Relaxed structures from a DFT study of a free-standing (201) film of 8 cation layers cut from antipolar orthorhombic (Pbca) Hf0.5Zr0.5O2; indexed on a 10.0 × 5.2 × 5.1 Å cell, Hf and Zr in alternate planes, with 6 H2O taken up on each face per 75 Å² cell

They can include metastable forms, forms that only their symmetry keeps from distorting, and reference structures, such as a clean host or a free molecule. Many lattices were held, and may come from another functional. Learned potentials proposed many of the starting structures, and made any amorphous part.

A film (24 H, 16 Hf, 76 O and 16 Zr atoms), relaxed in r2SCAN+rVV10:
132
Lattice="5.2385 0 0 0 14.248 0 0 0 31.2" pbc="T T F"
H 1.895 6.633 6.994
H 1.879 13.528 6.992
H 2.273 9.149 7.09
H 1.005 10.006 7.192
O 1.97 10.075 7.195
H 0.971 3.448 7.286
H 5.135 0.087 7.447
O 4.189 0.433 7.366
O 2.598 7.116 7.439
H 4.33 1.383 7.507
H 3.436 5.334 7.543
O 1.424 14.002 7.697
O 3.667 4.432 7.837
H 4.677 4.357 7.938
O 0.968 4.113 7.986
H 0.883 12.662 8.541
H 4.24 12.233 8.642
O 3.272 12.401 8.632
H 5.162 6.461 8.888
O 0.637 11.91 9.146
Hf 2.794 0.254 9.233
O 3.765 2.1 9.227
O 3.836 9.187 9.164
O 1.339 1.761 9.529
Zr 2.379 3.575 9.473
Hf 2.669 7.457 9.461
O 1.23 8.855 9.505
Zr 2.441 10.659 9.463
O 4.581 6.498 9.653
O 1.854 5.694 10.036
O 4.528 14.21 10.41
Zr 5.064 1.975 10.944
O 4.019 3.948 10.942
O 1.93 13.7 10.933
Zr 5.036 9.131 10.993
O 3.885 11.03 10.965
Hf 0.19 12.582 11.216
O 1.273 3.595 11.308
Hf 0.208 5.451 11.322
O 1.355 10.695 11.279
O 3.261 8.076 11.402
O 0.66 7.483 11.919
O 3.26 1.838 12.18
O 0.626 1.231 12.743
Hf 2.83 3.788 12.847
O 3.864 5.69 12.766
O 3.991 12.823 12.757
Zr 2.437 0.147 12.95
Hf 2.816 10.964 12.862
O 1.365 5.366 13.1
Zr 2.435 7.272 13.071
O 4.574 9.863 13.095
O 1.26 12.49 13.067
O 1.955 9.316 13.703
O 4.57 3.596 13.983
O 1.949 3.036 14.524
O 3.869 0.395 14.557
O 3.989 7.501 14.563
Zr 5.062 12.781 14.643
Zr 5.048 5.61 14.666
Hf 0.186 1.904 14.751
Hf 0.17 9.082 14.768
O 3.25 11.662 14.848
O 1.375 0.063 14.86
O 1.242 7.192 14.898
O 0.614 11.078 15.462
O 3.233 5.41 15.736
O 3.995 2.178 16.338
O 0.631 4.827 16.35
O 3.862 9.296 16.3
Hf 2.806 0.336 16.447
Hf 2.79 7.406 16.43
Zr 2.43 10.879 16.532
O 1.25 1.845 16.642
Zr 2.443 3.707 16.555
O 1.37 8.988 16.635
O 4.568 13.452 16.675
O 1.951 12.892 17.215
O 4.574 7.172 17.495
O 3.879 3.999 18.131
O 1.955 6.626 18.103
Zr 5.055 9.217 18.127
O 3.984 11.122 18.098
Zr 5.056 2.093 18.248
Hf 0.197 5.524 18.335
O 1.372 3.665 18.441
O 1.246 10.799 18.432
Hf 0.212 12.7 18.351
O 3.246 1.01 18.455
O 0.641 0.402 19.018
O 3.28 9.006 19.28
O 0.643 8.412 19.796
O 3.975 5.794 19.919
Hf 2.828 11.038 19.877
O 3.893 12.894 19.889
Hf 2.81 3.906 19.982
O 1.267 5.458 20.233
Zr 2.417 7.358 20.205
Zr 2.446 0.266 20.255
O 4.55 2.79 20.265
O 1.4 12.541 20.255
O 1.909 2.279 20.788
O 4.473 10.795 21.163
O 1.962 9.992 21.544
O 3.96 0.482 21.668
Zr 5.061 5.829 21.734
O 3.85 7.634 21.693
Hf 0.05 9.032 21.736
Zr 4.999 12.915 21.724
O 1.147 0.14 21.972
Hf 0.176 1.987 21.966
O 1.218 7.301 22.033
O 3.257 4.579 22.052
H 2.543 10.028 22.31
O 0.653 4.088 22.566
H 1.621 4.256 22.556
H 3.503 3.827 22.657
O 3.582 12.382 23.208
H 2.055 12.129 23.259
O 1.044 12.054 23.361
O 4.044 2.487 23.502
H 1.71 0.859 23.691
H 0.813 11.152 23.654
O 1.571 1.809 23.832
H 2.518 2.154 23.751
O 5.222 9.372 23.759
H 3.576 13.057 23.897
O 4.591 6.414 24.002
H 3.626 6.487 24.003
H 4.898 7.339 24.107
H 4.499 2.96 24.207
H 4.517 9.848 24.208

A film (24 H, 16 Hf, 76 O and 16 Zr atoms), relaxed in r2SCAN+rVV10:
132
Lattice="5.2385 0 0 0 14.248 0 0 0 31.8" pbc="T T F"
H 2.99 10.453 7.005
H 1.901 6.722 7.287
H 1.881 13.547 7.282
H 2.345 9.105 7.415
O 2.232 10.081 7.469
H 0.926 3.372 7.644
H 5.144 0.09 7.748
O 4.193 0.423 7.655
O 2.623 7.162 7.744
H 4.319 1.376 7.789
H 3.432 5.336 7.84
O 1.431 14.012 7.994
O 3.662 4.433 8.13
H 4.672 4.362 8.239
O 0.957 4.079 8.3
H 0.887 12.663 8.849
H 4.257 12.218 8.948
O 3.287 12.381 8.895
H 5.176 6.483 9.186
Hf 2.804 0.246 9.534
O 3.775 2.092 9.521
O 3.862 9.176 9.512
O 0.65 11.922 9.467
O 1.353 1.748 9.837
Zr 2.388 3.568 9.773
Hf 2.68 7.457 9.781
O 1.252 8.869 9.782
Zr 2.445 10.651 9.765
O 4.585 6.479 9.945
O 1.863 5.684 10.325
O 4.536 14.203 10.707
Zr 5.072 1.97 11.244
O 4.027 3.941 11.242
O 1.945 13.694 11.237
Zr 5.052 9.135 11.293
O 3.886 11.039 11.267
Hf 0.201 12.581 11.523
O 1.282 3.59 11.609
Hf 0.219 5.446 11.615
O 1.358 10.691 11.585
O 3.279 8.066 11.718
O 0.681 7.476 12.196
O 3.27 1.834 12.481
O 0.634 1.225 13.042
Hf 2.84 3.785 13.146
O 3.876 5.685 13.065
O 4.001 12.823 13.064
Hf 2.824 10.962 13.166
Zr 2.446 0.144 13.254
O 1.373 5.363 13.399
Zr 2.444 7.265 13.376
O 4.582 9.862 13.398
O 1.271 12.487 13.373
O 1.96 9.312 14.002
O 4.578 3.592 14.285
O 1.956 3.032 14.822
O 3.878 0.393 14.861
O 3.998 7.499 14.864
Zr 5.07 12.779 14.948
Zr 5.057 5.606 14.967
Hf 0.194 1.901 15.052
Hf 0.178 9.082 15.071
O 1.384 0.061 15.163
O 1.249 7.19 15.2
O 3.259 11.658 15.153
O 0.622 11.076 15.768
O 3.241 5.408 16.035
O 4.003 2.175 16.639
O 0.64 4.826 16.65
O 3.868 9.294 16.604
Hf 2.798 7.403 16.732
Hf 2.814 0.335 16.751
Zr 2.439 10.878 16.837
O 1.259 1.842 16.942
Zr 2.451 3.704 16.854
O 1.379 8.986 16.939
O 4.576 13.451 16.979
O 1.96 12.891 17.517
O 4.579 7.172 17.801
O 3.89 3.997 18.428
O 1.962 6.623 18.405
Zr 5.064 9.219 18.428
O 3.993 11.119 18.405
Zr 5.066 2.091 18.549
Hf 0.205 5.521 18.636
O 1.383 3.661 18.737
O 1.259 10.798 18.739
Hf 0.222 12.698 18.654
O 3.254 1.011 18.762
O 0.652 0.402 19.322
O 3.302 9.009 19.611
O 0.658 8.416 20.087
O 3.977 5.794 20.217
Hf 2.841 11.04 20.192
O 3.904 12.893 20.19
Hf 2.822 3.903 20.278
O 1.267 5.444 20.535
Zr 2.433 7.349 20.509
Zr 2.454 0.264 20.561
O 4.569 2.797 20.564
O 1.409 12.544 20.559
O 1.921 2.28 21.096
O 4.483 10.799 21.486
O 1.964 10.005 21.861
O 3.984 0.498 21.95
Zr 5.064 5.831 22.036
O 3.871 7.614 22.022
Hf 0.061 9.023 22.022
Zr 5.012 12.918 22.024
O 1.164 0.146 22.294
Hf 0.191 1.99 22.267
O 3.268 4.561 22.336
O 1.244 7.306 22.289
H 2.562 9.983 22.613
O 0.665 4.103 22.907
H 1.635 4.266 22.858
H 3.503 3.818 22.95
O 3.509 12.48 23.437
H 2.007 12.087 23.562
O 1 12.021 23.68
O 4.039 2.457 23.802
H 3.347 13.32 23.885
H 2.519 2.137 24.048
H 0.764 11.118 23.967
O 0.004 9.309 24.064
H 1.626 0.891 24.152
O 1.552 1.855 24.173
O 4.859 6.396 24.332
H 4.989 7.37 24.386
H 4.481 2.919 24.522
H 4.513 9.699 24.552
H 0.371 6.009 24.795

A film (24 H, 16 Hf, 76 O and 16 Zr atoms), relaxed in r2SCAN+rVV10:
132
Lattice="5.2385 0 0 0 14.248 0 0 0 31.2" pbc="T T F"
H 1.906 6.637 6.997
H 1.887 13.526 6.993
H 2.283 9.15 7.094
H 1.014 10.004 7.197
O 1.978 10.075 7.199
H 0.977 3.445 7.289
H 5.144 0.086 7.447
O 4.198 0.432 7.367
O 2.609 7.119 7.444
H 4.339 1.382 7.509
H 3.444 5.336 7.547
O 1.433 14.001 7.697
O 3.674 4.433 7.838
H 4.684 4.357 7.94
O 0.975 4.111 7.988
H 0.89 12.661 8.544
H 4.247 12.232 8.645
O 3.279 12.399 8.636
H 5.171 6.467 8.894
O 0.644 11.909 9.149
Hf 2.801 0.253 9.234
O 3.773 2.1 9.227
O 3.844 9.187 9.17
O 1.348 1.76 9.532
Zr 2.386 3.575 9.474
Hf 2.676 7.458 9.466
O 1.237 8.855 9.509
Zr 2.448 10.658 9.468
O 4.587 6.497 9.658
O 1.861 5.694 10.038
O 4.534 14.209 10.413
Zr 5.071 1.975 10.944
O 4.027 3.948 10.944
O 1.937 13.698 10.935
Zr 5.044 9.131 11
O 3.892 11.029 10.97
Hf 0.196 12.581 11.219
O 1.281 3.595 11.311
Hf 0.217 5.451 11.325
O 1.362 10.694 11.283
O 3.268 8.079 11.408
O 0.668 7.482 11.922
O 3.268 1.838 12.182
O 0.634 1.23 12.742
Hf 2.839 3.789 12.848
O 3.872 5.692 12.768
O 3.997 12.821 12.76
Hf 2.822 10.963 12.869
Zr 2.444 0.146 12.95
O 1.373 5.367 13.104
Zr 2.442 7.273 13.076
O 4.581 9.864 13.104
O 1.266 12.488 13.069
O 1.959 9.316 13.708
O 4.578 3.598 13.984
O 1.956 3.035 14.523
O 3.878 0.392 14.556
O 3.996 7.504 14.569
Zr 5.068 12.777 14.645
Hf 0.194 1.904 14.749
Zr 5.056 5.611 14.669
Hf 0.177 9.085 14.779
O 1.382 0.061 14.86
O 1.248 7.195 14.904
O 3.255 11.66 14.856
O 0.62 11.079 15.472
O 3.243 5.412 15.739
O 4.005 2.176 16.334
O 3.864 9.296 16.314
Hf 2.813 0.336 16.442
O 0.641 4.83 16.351
Hf 2.795 7.406 16.434
O 1.262 1.844 16.639
Zr 2.453 3.706 16.553
Zr 2.436 10.886 16.55
O 1.376 8.991 16.65
O 4.573 13.448 16.677
O 1.956 12.899 17.222
O 4.571 7.178 17.515
O 3.895 3.995 18.124
O 1.957 6.632 18.107
Zr 5.06 9.222 18.139
O 3.983 11.115 18.116
Zr 5.073 2.098 18.246
Hf 0.205 5.524 18.341
O 3.262 1.013 18.448
O 1.389 3.664 18.437
O 1.247 10.809 18.446
Hf 0.209 12.702 18.355
O 0.659 0.407 19.021
O 3.313 9.03 19.381
O 0.654 8.421 19.797
O 3.983 5.778 19.918
Hf 2.83 11.035 19.922
O 3.905 12.893 19.896
Hf 2.832 3.907 19.978
Zr 2.476 0.276 20.235
O 1.275 5.443 20.235
Zr 2.405 7.336 20.225
O 4.577 2.79 20.261
O 1.402 12.563 20.271
O 1.942 2.277 20.788
O 4.418 10.859 21.277
O 4.023 0.492 21.64
O 1.861 10.068 21.557
Zr 5.063 5.825 21.746
O 3.829 7.584 21.694
Hf 5.218 9.037 21.72
Zr 5.085 12.915 21.731
O 1.222 0.159 22.001
Hf 0.218 1.988 21.968
O 1.197 7.313 22.005
O 3.259 4.558 22.056
H 1.771 10.738 22.275
H 3.502 3.798 22.646
O 0.655 4.075 22.561
H 1.623 4.25 22.568
H 3.037 13.763 23.064
O 0.957 11.955 23.271
O 3.357 12.861 23.25
H 2.489 12.358 23.377
O 4.043 2.428 23.498
H 2.53 2.12 23.766
O 5.124 9.18 23.769
H 0.585 11.231 23.795
O 1.54 1.937 23.916
O 4.679 6.406 24.001
H 3.72 6.393 24.111
H 4.916 7.369 24.052
H 1.518 1.018 24.207
H 4.474 2.92 24.206
H 4.318 9.519 24.172

A film (24 H, 16 Hf, 76 O and 16 Zr atoms), relaxed in r2SCAN+rVV10:
132
Lattice="5.2385 0 0 0 14.248 0 0 0 31.6" pbc="T T F"
H 3.031 10.436 7.019
H 4.141 1.234 7.312
H 1.851 13.577 7.303
H 1.678 7.043 7.411
H 2.384 9.092 7.484
O 2.273 10.083 7.497
O 4.161 0.31 7.586
H 5.15 0.126 7.744
H 3.192 5.264 7.732
O 2.517 7.329 7.788
O 1.426 14.065 8.017
H 5.111 4.128 8.13
O 3.568 4.527 8.235
O 0.732 3.614 8.262
H 0.398 2.719 8.456
O 3.293 12.403 8.917
H 0.883 12.698 8.876
H 4.263 12.233 8.96
H 4.369 5.752 9.239
Hf 2.842 0.248 9.546
O 3.847 2.074 9.511
O 0.649 11.948 9.481
O 3.824 9.165 9.56
Zr 2.466 3.569 9.776
Hf 2.579 7.458 9.849
O 1.217 8.94 9.788
Zr 2.448 10.667 9.766
O 1.41 1.742 9.878
O 4.464 6.413 9.963
O 1.792 5.611 10.219
O 4.564 14.209 10.727
O 4.021 3.92 11.242
Zr 5.098 1.961 11.281
Zr 5.038 9.165 11.285
O 3.895 11.059 11.281
O 1.969 13.699 11.258
Hf 0.222 12.585 11.545
O 1.288 3.591 11.62
Hf 0.214 5.447 11.583
O 1.37 10.712 11.604
O 3.304 8.063 11.748
O 0.743 7.454 12.071
O 3.285 1.834 12.5
O 0.648 1.225 13.069
O 3.874 5.679 13.069
O 4.015 12.827 13.087
Hf 2.832 3.787 13.158
Hf 2.832 10.966 13.177
Zr 2.461 0.142 13.274
O 1.364 5.377 13.396
Zr 2.447 7.262 13.386
O 4.586 9.861 13.412
O 1.285 12.495 13.399
O 1.955 9.308 14
O 4.578 3.59 14.297
O 1.956 3.044 14.838
O 3.887 0.398 14.882
O 4.004 7.499 14.867
Zr 5.06 5.601 14.968
Zr 5.079 12.783 14.969
Hf 0.199 1.905 15.075
Hf 0.182 9.088 15.086
O 1.392 0.067 15.186
O 1.248 7.194 15.204
O 3.267 11.656 15.171
O 0.63 11.078 15.785
O 3.243 5.413 16.044
O 3.874 9.294 16.617
O 4.007 2.181 16.659
O 0.641 4.831 16.661
Hf 2.803 7.405 16.74
Hf 2.819 0.339 16.771
Zr 2.454 3.712 16.87
Zr 2.445 10.879 16.854
O 1.264 1.851 16.961
O 1.384 8.987 16.951
O 4.581 13.455 16.998
O 1.966 12.893 17.536
O 4.583 7.175 17.812
O 3.891 4.005 18.445
O 1.967 6.63 18.415
Zr 5.068 9.218 18.444
O 4 11.122 18.419
Zr 5.069 2.097 18.57
Hf 0.209 5.527 18.648
Hf 0.227 12.701 18.671
O 3.26 1.014 18.779
O 1.385 3.67 18.756
O 1.261 10.798 18.755
O 0.656 0.406 19.339
O 3.294 9.011 19.602
O 0.652 8.412 20.114
O 3.986 5.799 20.233
Hf 2.845 11.042 20.202
O 3.909 12.895 20.204
Hf 2.823 3.911 20.296
O 1.279 5.462 20.546
Zr 2.431 7.36 20.517
Zr 2.459 0.266 20.577
O 4.569 2.804 20.58
O 1.414 12.545 20.574
O 1.926 2.282 21.105
O 4.486 10.796 21.494
O 1.972 9.994 21.867
O 3.987 0.499 21.968
Zr 5.072 5.831 22.047
O 3.861 7.636 22.011
Zr 5.016 12.92 22.038
Hf 0.064 9.03 22.055
O 1.169 0.146 22.309
Hf 0.196 1.993 22.281
O 1.232 7.301 22.348
O 3.267 4.582 22.368
H 2.566 10.005 22.623
O 0.663 4.093 22.879
H 1.631 4.263 22.876
H 3.512 3.828 22.969
O 3.513 12.479 23.448
H 2.011 12.088 23.574
O 1.004 12.02 23.688
O 4.046 2.476 23.812
H 3.346 13.321 23.891
H 0.766 11.118 23.979
H 2.526 2.153 24.06
O 5.227 9.354 24.084
H 1.643 0.899 24.151
O 1.561 1.863 24.175
O 4.608 6.408 24.316
H 3.644 6.483 24.32
H 4.919 7.332 24.418
H 4.491 2.948 24.524
H 4.518 9.769 24.581

A film (24 H, 16 Hf, 76 O and 16 Zr atoms), relaxed in r2SCAN+rVV10:
132
Lattice="5.2385 0 0 0 14.248 0 0 0 31.8" pbc="T T F"
H 2.807 10.019 6.999
H 1.888 0.79 7.16
H 3.23 7.526 7.243
O 0.028 8.706 7.195
H 0.665 7.978 7.317
H 1.278 9.822 7.307
O 2.069 10.419 7.473
O 2.351 0.121 7.666
H 3.076 5.285 7.781
O 2.551 7.153 7.817
H 3.014 12.626 7.97
H 5.15 4.166 8.078
H 4.88 8.848 8.095
O 3.511 4.524 8.209
O 0.686 3.578 8.3
H 0.225 2.736 8.483
H 5.229 12.154 8.907
O 3.378 12.447 8.856
H 4.366 5.768 9.206
O 3.878 2.037 9.482
O 3.844 9.198 9.469
O 0.697 11.946 9.541
Hf 2.84 0.259 9.612
Zr 2.477 3.547 9.727
Zr 2.459 10.718 9.738
Hf 2.571 7.451 9.828
O 1.242 8.973 9.752
O 1.413 1.714 9.887
O 4.478 6.427 9.93
O 1.808 5.603 10.201
O 4.578 14.209 10.758
O 4.026 3.915 11.209
Zr 5.105 1.967 11.28
Zr 5.06 9.189 11.253
O 3.895 11.071 11.257
O 1.983 13.663 11.296
Hf 0.225 5.445 11.546
O 1.294 3.59 11.598
O 1.397 10.704 11.607
Hf 0.226 12.578 11.551
O 3.328 8.092 11.697
O 0.775 7.47 12.006
O 3.287 1.83 12.487
O 3.885 5.697 13.028
O 0.657 1.218 13.06
Hf 2.838 3.798 13.122
O 4.02 12.812 13.096
Hf 2.841 10.965 13.171
Zr 2.469 0.134 13.278
Zr 2.461 7.281 13.349
O 1.375 5.398 13.358
O 4.602 9.859 13.39
O 1.29 12.476 13.415
O 1.964 9.306 13.988
O 4.587 3.598 14.259
O 1.961 3.055 14.802
O 4.014 7.51 14.843
O 3.898 0.387 14.875
Zr 5.072 5.609 14.932
Hf 0.208 1.909 15.045
Zr 5.086 12.771 14.972
Hf 0.191 9.093 15.079
O 1.397 0.062 15.179
O 1.26 7.204 15.172
O 3.277 11.637 15.177
O 0.638 11.069 15.793
O 3.257 5.421 16.006
O 4.016 2.18 16.621
O 0.658 4.853 16.622
O 3.879 9.286 16.626
Hf 2.81 7.396 16.72
Hf 2.827 0.333 16.755
Zr 2.466 3.719 16.828
O 1.28 1.855 16.925
Zr 2.453 10.88 16.868
O 1.394 8.98 16.956
O 4.581 13.435 16.998
O 1.969 12.892 17.54
O 4.583 7.184 17.81
O 3.909 4.013 18.385
O 1.983 6.631 18.409
Zr 5.08 9.209 18.45
O 3.995 11.093 18.441
Zr 5.089 2.108 18.523
Hf 0.221 5.525 18.629
O 3.277 1.023 18.74
O 1.401 3.678 18.704
Hf 0.22 12.693 18.678
O 1.266 10.793 18.772
O 0.669 0.412 19.313
O 3.394 9.021 19.792
O 0.708 8.398 20.102
Hf 2.845 3.912 20.249
O 4.016 5.786 20.193
O 3.915 12.9 20.202
Hf 2.845 11.045 20.253
Zr 2.488 0.275 20.52
O 4.603 2.827 20.504
O 1.276 5.419 20.542
Zr 2.44 7.302 20.545
O 1.408 12.575 20.59
O 1.96 2.281 21.041
O 4.428 10.887 21.598
O 4.034 0.528 21.913
O 1.859 10.063 21.868
O 3.861 7.518 22.046
Hf 5.191 9.039 21.971
Zr 5.078 5.772 22.061
Zr 5.097 12.943 22.072
Hf 0.223 1.983 22.188
O 1.26 0.204 22.318
O 3.316 4.544 22.259
O 1.225 7.293 22.33
H 1.748 10.722 22.592
O 0.758 4.043 22.942
H 2.61 4.335 22.892
H 2.847 13.757 23.318
O 3.306 12.912 23.5
O 0.893 11.968 23.591
H 2.263 7.643 23.704
H 2.53 12.326 23.72
H 0.4 3.864 23.83
O 5.171 9.337 23.981
H 0.458 11.206 24.018
O 4.983 2.119 24.137
O 4.687 6.07 24.325
H 3.897 6.668 24.492
H 3.288 8.512 24.48
O 2.651 7.785 24.604
H 0.611 8.964 24.555
H 4.56 1.432 24.653
H 0.187 6.467 24.801

A film (24 H, 16 Hf, 76 O and 16 Zr atoms), relaxed in r2SCAN+rVV10:
132
Lattice="5.2385 0 0 0 14.248 0 0 0 31.8" pbc="T T F"
H 2.811 10.02 7.017
H 1.924 0.804 7.173
O 0.035 8.703 7.214
H 3.231 7.521 7.264
H 0.672 7.976 7.336
H 1.282 9.821 7.325
O 2.072 10.419 7.492
O 2.353 0.119 7.688
H 3.08 5.281 7.806
O 2.552 7.148 7.839
H 3.021 12.625 7.989
H 5.158 4.162 8.1
H 4.886 8.845 8.113
O 3.517 4.522 8.237
O 0.692 3.573 8.32
H 0.23 2.731 8.503
H 5.232 12.155 8.927
O 3.38 12.446 8.877
H 4.367 5.764 9.229
O 3.882 2.035 9.504
O 3.846 9.195 9.489
Hf 2.844 0.257 9.634
O 0.7 11.945 9.56
Zr 2.48 3.544 9.753
Hf 2.574 7.448 9.849
O 1.245 8.97 9.771
Zr 2.462 10.716 9.757
O 1.417 1.712 9.913
O 4.48 6.425 9.952
O 1.811 5.6 10.225
O 4.582 14.207 10.779
O 4.028 3.913 11.233
Zr 5.108 1.965 11.303
Zr 5.062 9.187 11.272
O 3.898 11.07 11.275
O 1.986 13.661 11.318
O 1.296 3.588 11.622
Hf 0.227 5.444 11.568
O 1.4 10.702 11.626
Hf 0.229 12.576 11.57
O 3.331 8.089 11.717
O 0.778 7.468 12.027
O 3.289 1.829 12.509
O 0.659 1.217 13.083
Hf 2.839 3.796 13.145
O 3.887 5.694 13.051
O 4.023 12.811 13.115
Hf 2.845 10.963 13.188
Zr 2.471 0.132 13.301
O 1.377 5.395 13.38
Zr 2.464 7.278 13.37
O 4.606 9.857 13.408
O 1.293 12.474 13.435
O 1.969 9.304 14.008
O 4.588 3.596 14.284
O 1.961 3.054 14.825
O 3.9 0.387 14.896
O 4.016 7.506 14.864
Zr 5.074 5.608 14.956
Zr 5.089 12.771 14.992
Hf 0.207 1.907 15.067
Hf 0.195 9.089 15.096
O 1.399 0.061 15.201
O 1.264 7.2 15.193
O 3.283 11.634 15.194
O 0.642 11.066 15.813
O 3.258 5.419 16.029
O 4.012 2.18 16.644
O 0.659 4.852 16.648
O 3.888 9.283 16.642
Hf 2.815 7.394 16.745
Hf 2.827 0.331 16.779
O 1.276 1.854 16.947
Zr 2.463 3.718 16.851
Zr 2.458 10.871 16.879
O 1.399 8.975 16.969
O 4.584 13.441 17.015
O 1.973 12.885 17.553
O 4.595 7.176 17.826
O 3.904 4.018 18.41
O 1.989 6.626 18.437
Zr 5.079 2.102 18.54
Zr 5.084 9.205 18.467
O 4.008 11.098 18.451
O 1.394 3.676 18.728
Hf 0.227 5.523 18.656
Hf 0.232 12.684 18.689
O 3.265 1.021 18.768
O 1.281 10.782 18.786
O 0.657 0.407 19.329
O 3.367 8.999 19.718
O 0.716 8.403 20.134
O 4.024 5.794 20.226
Hf 2.855 11.052 20.25
O 3.909 12.907 20.2
Hf 2.84 3.906 20.268
O 4.595 2.824 20.518
Zr 2.45 0.262 20.551
O 1.287 5.427 20.574
Zr 2.464 7.319 20.558
O 1.403 12.56 20.588
O 1.934 2.276 21.058
O 4.515 10.83 21.516
O 3.985 0.547 21.937
O 1.983 9.991 21.894
Hf 0.04 9.031 22.015
Zr 5.084 5.781 22.092
O 3.905 7.554 22.074
Zr 4.998 12.952 22.064
Hf 0.195 1.984 22.198
O 1.187 0.193 22.336
O 3.346 4.498 22.277
O 1.258 7.285 22.376
H 2.388 10.314 22.707
H 2.573 4.353 22.854
O 0.807 4.057 22.951
O 3.284 12.583 23.214
H 2.89 13.462 23.331
H 1.791 12.069 23.704
H 2.292 7.685 23.785
O 0.795 12.017 23.787
H 0.532 3.817 23.852
O 0.022 9.453 24.02
H 0.51 11.096 24.036
O 4.944 2.209 24.158
O 4.586 6.023 24.335
H 3.855 6.699 24.516
H 3.382 8.572 24.469
O 2.738 7.864 24.649
H 0.557 8.954 24.649
H 4.541 1.51 24.676
H 4.318 5.212 24.783
